Calculated properties

r2SCAN+rVV10 predicts that one Kr atom on free-standing graphene with a ten-atom hole (two fused rings) whose 8 rim atoms each carry one H (at the transition state for passing through) has a widening of the opening (mean in-plane move of the nearest H atoms away from the guest) of 0.14 Å.